Calculated properties

gas-phase ionizing electron–C3F6 collision yielding F + CF3CCF2⁺ + 2e with the ion in a rearranged structure, parent molecule: hexafluoropropene by B2GP-PLYP-D3(BJ)//ωB97X-D3(BJ) (remark: this method's mean absolute error is over its lab check's limit) → thermodynamic threshold (T = 0 K) 12.73 eV
gas-phase negative ion formation via e⁻ + GeFCl3 → GeCl3⁻ + F by CCSD(T)//ωB97X-D3(BJ) (remark: not checked against measurements) → thermodynamic threshold (T = 0 K) 1.37 eV
gas-phase dissociative ionization e⁻ + AlH(OEt) → Al(OEt) + H⁺ + 2 e⁻ by PBE0-D3(BJ)//ωB97X-D3(BJ) (remark: not checked against measurements) → thermodynamic threshold (T = 0 K) 15.12 eV
the gas-phase dissociative electron attachment e⁻ + SiH(NHMe) → SiH + NHMe⁻ by PBE0-D3(BJ)//ωB97X-D3(BJ) (remark: not checked against measurements) → thermodynamic threshold (T = 0 K) 3.91 eV
dissociative electron attachment to gas-phase SnH2(NH2) yielding H⁻ and SnH(NH2) by B2GP-PLYP-D3(BJ)//ωB97X-D3(BJ) (remark: not checked against measurements) → thermodynamic threshold (T = 0 K) 0.85 eV
polar dissociation of an isolated HCS molecule to CS⁺ and H⁻ by electron impact by ωB97M-V//ωB97X-D3(BJ) (remark: not checked against measurements) → thermodynamic threshold (T = 0 K) 12.85 eV
gas-phase dissociative ionization e⁻ + MoCp2(OMe) → MoCp2⁺ + OCH3 + 2 e⁻ by B2GP-PLYP-D3(BJ)//ωB97X-D3(BJ) (remark: not checked against measurements) → thermodynamic threshold (T = 0 K) 8.73 eV
gas-phase dissociative ionization e⁻ + InCpMe2 → InMe2 + Cp⁺ + 2 e⁻ by B2GP-PLYP-D3(BJ)//ωB97X-D3(BJ) (remark: not checked against measurements) → thermodynamic threshold (T = 0 K) 10.88 eV
gas-phase dissociative ionization e⁻ + AlMeEt → AlMe⁺ + C2H5 + 2 e⁻ by ωB97M-V//ωB97X-D3(BJ) (remark: not checked against measurements) → thermodynamic threshold (T = 0 K) 9.25 eV
the gas-phase ion-pair formation e⁻ + Ge(NMe2)3 → Ge(NMe2)2⁺ + NMe2⁻ + e⁻ by r2SCAN-D4//ωB97X-D3(BJ) (remark: not checked against measurements) → thermodynamic threshold (T = 0 K) 7.75 eV
the gas-phase dissociative ionization e⁻ + SnFCl → SnF⁺ + Cl + 2 e⁻ by r2SCAN-D4//ωB97X-D3(BJ) (remark: not checked against measurements) → thermodynamic threshold (T = 0 K) 11.43 eV
gas-phase dissociative electron attachment e⁻ + Rh(C5Me5)(cod) → Rh(cod)⁻ + C5Me5, cod: 1,5-cyclooctadiene by B2GP-PLYP-D3(BJ)//ωB97X-D3(BJ) (remark: not checked against measurements; a ground state's spin is unsure) → thermodynamic threshold (T = 0 K) 4.16 eV
gas-phase dissociative electron attachment e⁻ + PdCp(NH2) → Pd(NH2) + Cp⁻ by B2GP-PLYP-D3(BJ)//ωB97X-D3(BJ) (remark: not checked against measurements) → thermodynamic threshold (T = 0 K) 0.77 eV
reaction Co(O)H2(g) + e⁻ → Co(O)H⁺(g, rearranged) + H⁻(g) + e⁻ by PBE0-D3(BJ)//ωB97X-D3(BJ) (remark: not checked against measurements; a species has a lower, rearranged form; the neutral has a lower form) → thermodynamic threshold (T = 0 K) 7.20 eV
NCO⁻ + LaCl2 fragmentation channel in DEA to gaseous LaCl2(NCO) by r2SCAN-D4//ωB97X-D3(BJ) (remark: not checked against measurements) → thermodynamic threshold (T = 0 K) 1.73 eV
dissociative electron attachment to gas-phase TeO2Cl2 yielding Cl⁻ and TeO2Cl by CCSD(T)//ωB97X-D3(BJ) (remark: not checked against measurements) → thermodynamic threshold (T = 0 K) -1.11 eV
the gas-phase dissociative ionization e⁻ + CuCp(CO) → CuCp + CO⁺ + 2 e⁻ by PBE0-D3(BJ)//ωB97X-D3(BJ) (remark: not checked against measurements) → thermodynamic threshold (T = 0 K) 16.06 eV
gas-phase ion-pair formation e⁻ + HfCl3(StBu) → HfCl3⁻ + StBu⁺ (rearranged) + e⁻ by r2SCAN-D4//ωB97X-D3(BJ) (remark: not checked against measurements) → thermodynamic threshold (T = 0 K) 9.04 eV
gas-phase negative ion formation via e⁻ + GeH2 → GeH⁻ + H by r2SCAN-D4//ωB97X-D3(BJ) (remark: not checked against measurements) → thermodynamic threshold (T = 0 K) 1.50 eV
gas-phase dissociative ionization e⁻ + TeHMe → TeH + CH3⁺ + 2 e⁻ by r2SCAN-D4//ωB97X-D3(BJ) (remark: not checked against measurements) → thermodynamic threshold (T = 0 K) 12.18 eV
polar dissociation of an isolated IrO2F molecule to IrO2⁺ and F⁻ by electron impact by ωB97M-V//ωB97X-D3(BJ) (remark: not checked against measurements) → thermodynamic threshold (T = 0 K) 11.25 eV
the gas-phase dissociative ionization e⁻ + MgCl(OiPr) → MgCl⁺ + OiPr + 2 e⁻ by PBE0-D3(BJ)//ωB97X-D3(BJ) (remark: not checked against measurements) → thermodynamic threshold (T = 0 K) 11.65 eV
gas-phase dissociative ionization e⁻ + InMe2(NHtBu) → InMe2 + NHtBu⁺ (rearranged) + 2 e⁻ by ωB97M-V//ωB97X-D3(BJ) (remark: not checked against measurements) → thermodynamic threshold (T = 0 K) 7.94 eV
gas-phase dissociative ionization e⁻ + Ta(NtBu) → Ta⁺ + NtBu + 2 e⁻ by r2SCAN-D4//ωB97X-D3(BJ) (remark: not checked against measurements; an atom's spin-orbit lowering may be too small) → thermodynamic threshold (T = 0 K) 12.97 eV